Task: estimate the PET-OMat-S (machine-learned potential) result for the (010) surface of Sr-Ir-Ga compound Sr3Ir2Ga4 in C2/m, no. 12 (slab thickness = 4.5 Å).
Answer: surface energy σ 0.68 J/m²

Q: What does vdW-DF-cx give for the (001) surface of scandium titanium silicide (ScTiSi) in P4/nmm, no. 129 (slab thickness = 7.2 Å)?
A: The surface energy σ is 1.33 J/m².

Task: estimate the r2SCAN result for the (100) surface of ruthenium tungsten oxide (RuWO5) in Pmma, no. 51 (slab thickness = 7.7 Å).
Answer: surface energy σ 0.93 J/m²

Q: What does PET-OMat-S (machine-learned potential) give for the (001) surface of Zr-Rh-Au compound Zr2RhAu6 in C2/m, no. 12 (slab thickness = 12.5 Å)?
A: The surface energy σ is 1.43 J/m².

Q: What does HSE06 give for the (110) surface of Pt-Ni-Cu-Al compound PtNi2CuAl4 in P4mm, no. 99 (slab thickness = 10.3 Å) (remark: doubtful: it includes the strain energy of another functional's geometry)?
A: The surface energy σ is 1.36 J/m².

Task: estimate the MACE-MPA-0 (machine-learned potential) result for the (001) surface of alpha-YC2 (slab thickness = 12.3 Å).
Answer: surface energy σ 1.48 J/m²

Q: What does PBEsol give for the (110) surface of Ti5WMn4 in P4/mmm (6.3 Å film)?
A: The surface energy σ is 2.71 J/m².

Task: estimate the r2SCAN+D3(BJ)-ATM result for the (100) surface of BiPO4 in Cmcm, no. 63 (slab thickness = 3.5 Å).
Answer: surface energy σ 0.54 J/m²

Q: What does HISS give for the (11-20) surface of Cu2Al3 in P-3m1 (6.1 Å film) (remark: doubtful: it includes the strain energy of another functional's geometry)?
A: The surface energy σ is 1.06 J/m².

Q: What does HISS give for the (010) surface of La-Ni-Au compound LaNiAu2 in Cmcm, no. 63 (slab thickness = 14.6 Å) (remark: doubtful: it includes the strain energy of another functional's geometry)?
A: The surface energy σ is 1.14 J/m².

Q: What does PET-OMat-S (machine-learned potential) give for the (110) surface of V-W compound VW8 in I4/mmm, no. 139 (slab thickness = 6.6 Å)?
A: The surface energy σ is 3.21 J/m².

Q: What does HSE12s give for the (110) surface of iron germanide (Fe4Ge) in I4/m, no. 87 (slab thickness = 13.1 Å) (remark: doubtful: it includes the strain energy of another functional's geometry)?
A: The surface energy σ is 2.13 J/m².

Task: estimate the PBEsol result for the (100) surface of Y-In-Ga compound Y6In5Ga in Cmmm, no. 65 (slab thickness = 7.8 Å).
Answer: surface energy σ 1.07 J/m²

Task: estimate the PET-OMAD-S+D3(BJ) (machine-learned potential) result for the (010) surface of InGaBP3 in Cm, no. 8 (slab thickness = 3.7 Å).
Answer: surface energy σ 0.95 J/m²

Q: What does PBEsol give for the (110) surface of Ir-Pd-Cu-Ga compound IrPdCuGa in F-43m, no. 216 (slab thickness = 4.2 Å)?
A: The surface energy σ is 1.84 J/m².

Q: What does r2SCAN give for the (10-10) surface of Sc2Mn3Ge in P63/mmc (8.5 Å film) (remark: doubtful: it includes the strain energy of another functional's geometry)?
A: The surface energy σ is 1.66 J/m².

Task: estimate the r2SCAN result for the (100) surface of TiCuSb in I4/mmm (11.6 Å film).
Answer: surface energy σ 1.23 J/m²

Q: What does vdW-DF3-opt2 give for the (100) surface of magnesium zinc oxide (Mg3ZnO4) in P4/nmm, no. 129 (slab thickness = 7.5 Å) (remark: doubtful: it includes the strain energy of another functional's geometry)?
A: The surface energy σ is 2.23 J/m².

Task: estimate the MEAM (force field) result for the (001) surface of Pd-Ni compound PdNi4 in C2/m, no. 12 (slab thickness = 5.3 Å).
Answer: surface energy σ 2.01 J/m²

Measurements on TiO2 (anatase, I41/amd) find a mean surface energy of 0.7 J/m².
Q: What does SevenNet-l3i5+D3(BJ) (machine-learned potential) give for the (101) surface of anatase TiO2 in I41/amd, no. 141 (slab thickness = 7.0 Å)?
A: The surface energy σ is 0.75 J/m².

Q: What does HISS give for the (10-10) surface of MgSc4PtCu2 in R-3m (6.7 Å film) (remark: doubtful: it includes the strain energy of another functional's geometry)?
A: The surface energy σ is 1.43 J/m².

Q: What does r2SCAN+SOC give for the (100) surface of HgZnSeTe in Pmn21, no. 31 (slab thickness = 6.4 Å)?
A: The surface energy σ is 0.23 J/m².

Task: estimate the PET-OMat-S (machine-learned potential) result for the (11-20) surface of Sr2CuO2Br in R-3m, no. 166 (slab thickness = 4.0 Å).
Answer: surface energy σ 0.53 J/m²

Task: estimate the r2SCAN result for the (11-20) surface of SnGe4SSe4 in R3m (5.9 Å film).
Answer: surface energy σ 0.34 J/m²